DFT results

Within LDA, Cd1 Hg1 S1 Te1 (space group R3m, No. 160) (+1.5% biaxial strain in the (10-10) plane, other dimensions held) is found to have an energy relative to the unstrained cell of 4.670 meV/atom and a mean in-plane stress, positive in tension of 1.700 GPa. S1 Se1 V2 (space group Pmmn, No. 59) (+1.6% biaxial strain in the (010) plane) was studied in PET-OMAD-S (machine-learned potential), where its energy relative to the unstrained cell equals 4.687 meV/atom and its mean in-plane stress, positive in tension equals 3.199 GPa. Within GGA-PBEsol, ZrTi3O8 (space group P-4m2) (+1.5% uniaxial strain along [110], other dimensions held) is found to have an energy relative to the unstrained cell of 2.121 meV/atom and a uniaxial stress, positive in tension of 4.198 GPa. CdZnIn4O8 (space group F-43m) (-1% biaxial strain in the (110) plane) was studied in GGA-PBEsol, where its energy relative to the unstrained cell equals 2.128 meV/atom and its mean in-plane stress, positive in tension equals -2.232 GPa. InTe (space group R3m) (-1.2% biaxial strain in the (0001) plane) was studied in PBE+D3(BJ), where its energy relative to the unstrained cell equals 2.310 meV/atom and its mean in-plane stress, positive in tension equals -0.757 GPa. Within GFN1-xTB (tight binding), Ga3AlO6 (space group Cm) (-1.5% biaxial strain in the (001) plane) is found to have an energy relative to the unstrained cell of 4.064 meV/atom and a mean in-plane stress, positive in tension of -4.002 GPa. iron monoaluminide (space group Pm-3m, No. 221) (+2% biaxial strain in the (110) plane, other dimensions held) was studied in MACE-MPA-0 (machine-learned potential), where its energy relative to the unstrained cell equals 9.051 meV/atom and its mean in-plane stress, positive in tension equals 5.713 GPa. Within GFN1-xTB (tight binding), Ni3 Pd1 Si4 (space group Pm, No. 6) (+1.2% uniaxial strain along [010]) (remark: doubtful: it relaxed to a cell whose proportions differ from the given one's by over 8%) is found to have an energy relative to the unstrained cell of 0.362 meV/atom and a uniaxial stress, positive in tension of 0.681 GPa. A sheet of Br1 Ge2 P1 (+1.2% biaxial strain in its plane) was studied in GGA-PBE, where its energy relative to the unstrained cell equals 1.454 meV/atom and its mean in-plane stress, positive in tension equals 0.877 N/m. Within GGA-PBE, Pb5 S4 Se2 Sn1 (space group C2/m, No. 12) (-3% uniaxial strain along [010]) is found to have an energy relative to the unstrained cell of 4.848 meV/atom and a uniaxial stress, positive in tension of -1.816 GPa. Within GGA-PBEsol, Ga2PAs (space group Cm) (-1.5% uniaxial strain along [100]) is found to have an energy relative to the unstrained cell of 1.948 meV/atom and a uniaxial stress, positive in tension of -1.825 GPa. C7 Ge1 Si6 (space group I-4m2, No. 119) (-3% biaxial strain in the (100) plane) was studied in GGA-PBE, where its energy relative to the unstrained cell equals 33.86 meV/atom and its mean in-plane stress, positive in tension equals -17.32 GPa. Ge2 Nb1 Sc1 (space group Pmn2₁, No. 31) (-0.75% biaxial strain in the (100) plane) was studied in GGA-PBE, where its energy relative to the unstrained cell equals 1.419 meV/atom and its mean in-plane stress, positive in tension equals -1.563 GPa. AuAg2Sn3 (space group Fmm2) (-3% uniaxial strain along [100], other dimensions held) was studied in PET-OMAD-S (machine-learned potential), where its energy relative to the unstrained cell equals 6.365 meV/atom and its uniaxial stress, positive in tension equals -3.362 GPa. Within PET-MAD-S 1.6 (machine-learned potential), α-elemental boron (space group R-3m, No. 166) (-2.4% biaxial strain in the (10-10) plane, other dimensions held) is found to have an energy relative to the unstrained cell of 13.39 meV/atom and a mean in-plane stress, positive in tension of -12.97 GPa. galena (lead monosulfide) (space group Fm-3m, No. 225) (+3.6% shear strain between [001] and [110]) was studied in GGA-PBE, where its energy relative to the unstrained cell equals 2.203 meV/atom and its shear stress equals 0.722 GPa. Within MACE-MPA-0 (machine-learned potential), a sheet of gallium monoselenide (+3% uniaxial strain in its plane, at right angles to a shortest lattice vector, other dimensions held) is found to have an energy relative to the unstrained cell of 5.905 meV/atom and a uniaxial stress, positive in tension of 1.942 N/m. Within PET-OMat-S (machine-learned potential), NiWO4 (space group P2/c) (-3% biaxial strain in the (100) plane) is found to have an energy relative to the unstrained cell of 16.44 meV/atom and a mean in-plane stress, positive in tension of -8.014 GPa. Within PET-OMat-S (machine-learned potential), Ag12 Sb1 Sn3 (space group Pmm2, No. 25) (+1.6% uniaxial strain along [001], other dimensions held) is found to have an energy relative to the unstrained cell of 1.482 meV/atom and a uniaxial stress, positive in tension of 1.432 GPa. Sn2GeSi3N8 (space group C2) (-0.8% biaxial strain in the (001) plane) was studied in PET-OMat-S (machine-learned potential), where its energy relative to the unstrained cell equals 1.928 meV/atom and its mean in-plane stress, positive in tension equals -3.228 GPa. Within LDA, SnGeBi2Te5 (space group R3m) (-1.5% biaxial strain in the (0001) plane, other dimensions held) is found to have an energy relative to the unstrained cell of 4.497 meV/atom and a mean in-plane stress, positive in tension of -1.566 GPa. Within PET-OMAD-S+D3(BJ) (machine-learned potential), Al2AsSb (space group P3m1) (+2% uniaxial strain along [1-100], other dimensions held) is found to have an energy relative to the unstrained cell of 3.231 meV/atom and a uniaxial stress, positive in tension of 2.019 GPa. Mg1 O2 Sn1 (space group P2₁/m, No. 11) (+2.4% shear strain between [001] and [010]) was studied in PET-MAD-S 1.6+D3(BJ) (machine-learned potential), where its energy relative to the unstrained cell equals 1.905 meV/atom and its shear stress equals 1.568 GPa. Cd1 O2 Zn1 (space group P-4m2, No. 115) (+0.75% uniaxial strain along [100]) was studied in revPBE+D3, where its energy relative to the unstrained cell equals 0.211 meV/atom and its uniaxial stress, positive in tension equals 0.591 GPa. Within GGA-PBEsol, Sn1 Ti2 (space group P6₃/mmc, No. 194) (+0.5% biaxial strain in the (0001) plane) is found to have an energy relative to the unstrained cell of 0.706 meV/atom and a mean in-plane stress, positive in tension of 1.559 GPa. O2 Sc1 Ta1 (space group Pnnm, No. 58) (+1% biaxial strain in the (100) plane) was studied in MACE-MPA-0 (machine-learned potential) (remark: doubtful: it relaxed to a cell whose proportions differ from the given one's by over 8%), where its energy relative to the unstrained cell equals 2.557 meV/atom and its mean in-plane stress, positive in tension equals 3.493 GPa. Within GGA-PBEsol, Cl3 P1 Y2 (space group P4/mmm, No. 123) (+1.5% biaxial strain in the (100) plane, other dimensions held) is found to have an energy relative to the unstrained cell of 5.642 meV/atom and a mean in-plane stress, positive in tension of 2.339 GPa. Mn1 W1 (space group Cmmm, No. 65) (+3.38% shear strain between [100] and [001]) was studied in LAK (remark: doubtful: it includes the strain energy of another functional's geometry), where its energy relative to the unstrained cell equals 8.826 meV/atom. In5PAs4 (space group I-4) (-3% uniaxial strain along [100], other dimensions held) was studied in GGA-PBE, where its energy relative to the unstrained cell equals 6.645 meV/atom and its uniaxial stress, positive in tension equals -2.499 GPa. Within GGA-PBE, a sheet of plumbous oxide (+1% uniaxial strain along a shortest lattice vector) is found to have an energy relative to the unstrained cell of -0.009 meV/atom and a uniaxial stress, positive in tension of -0.011 N/m. N3 Sc2 Y1 (space group C2/m, No. 12) (+1% biaxial strain in the (100) plane, other dimensions held) was studied in PET-OMat-S (machine-learned potential), where its energy relative to the unstrained cell equals 3.380 meV/atom and its mean in-plane stress, positive in tension equals 4.247 GPa. Within AM05, Hf1 O8 Zr3 (space group P-4m2, No. 115) (+0.75% biaxial strain in the (100) plane) is found to have an energy relative to the unstrained cell of 1.097 meV/atom and a mean in-plane stress, positive in tension of 2.084 GPa.